Computed values

Calculations on NiAl (space group P213) with PET-OMAD-S (machine-learned potential) yield a minimum optical phonon frequency ω_min at the Γ point (imaginary modes negative) of 159.9 1/cm.

With PET-MAD-S 1.6 (machine-learned potential), we obtain for cubic Al3Ag (space group Pm-3m) (same cell size and shape as CuAl3) a minimum optical phonon frequency ω_min at the Γ point (imaginary modes negative) of 159.9 1/cm.

Calculations on orthorhombic ordered InP0.25As0.75 (space group Cmm2) with GFN1-xTB (tight binding) yield a minimum optical phonon frequency ω_min at the Γ point (imaginary modes negative) of 19.46 1/cm.

Calculations on cubic AlCu2Ag (space group F-43m) with PBEsol yield a minimum optical phonon frequency ω_min at the Γ point (imaginary modes negative) of 136.8 1/cm.

With SevenNet-0 (machine-learned potential), we obtain for tetragonal Ru2ThGe2 (space group I4/mmm) a minimum optical phonon frequency ω_min at the Γ point (imaginary modes negative) of 31.96 1/cm.

With PET-OMAD-S+D3(BJ) (machine-learned potential), we obtain for hexagonal ordered Sn0.5Si0.5C (space group P6_3mc) (biaxially strained by -2.4% in the (0001) plane) a minimum optical phonon frequency ω_min at the Γ point (imaginary modes negative) of 80.48 1/cm.

With PET-OMAD-S+D3(BJ) (machine-learned potential), we obtain for trigonal ordered GaSe0.5S0.5 (space group P-3m1) a minimum optical phonon frequency ω_min at the Γ point (imaginary modes negative) of 24.99 1/cm.

With MACE-MPA-0 (machine-learned potential), we obtain for tetragonal SnTaPb2O6 (space group P4/mmm) a minimum optical phonon frequency ω_min at the Γ point (imaginary modes negative) of -98.87 1/cm.

Calculations on cubic HgPt3 (space group Pm-3m) (+1.6% (111) biaxial strain, out-of-plane dimension fixed) with PBEsol yield a minimum optical phonon frequency ω_min at the Γ point (imaginary modes negative) of 89.43 1/cm.

Calculations on rhombohedral Cd2AsCl (space group R3m) with PET-OMAD-S (machine-learned potential) yield a minimum optical phonon frequency ω_min at the Γ point (imaginary modes negative) of 23.96 1/cm.

Calculations on 3R graphite (C) (biaxially strained by -2% in the (0001) plane) with GFN1-xTB (tight binding) yield a minimum optical phonon frequency ω_min at the Γ point (imaginary modes negative) of 734.6 1/cm.

Calculations on HfTiWSi6 (space group P2) with PET-OMAD-S (machine-learned potential) yield a minimum optical phonon frequency ω_min at the Γ point (imaginary modes negative) of 113.2 1/cm.